{"formula": "perovskite SrZrO3 with 2 Y substituting for Sr and 1 Sr vacancy per 8 formula units", "case": "lowest arrangement found, stress-free, space group Pm, pseudocubic axes a ≤ b ≤ c", "xc": "PBEsol on r2SCAN+rVV10 geometries", "remark": "not checked against measurements", "mean Born effective charge of Zr along a [e]": 5.65, "mean Born effective charge of Zr along b [e]": 5.82, "mean Born effective charge of Zr along c [e]": 5.92, "mean Born effective charge of O along a [e]": -2.71, "mean Born effective charge of O along b [e]": -2.75, "mean Born effective charge of O along c [e]": -2.81}